Simulation summary

Ge2SiAs3 in C2/m | r2SCAN+rVV10 | net spin moment: 0.00 Bohr magnetons per atom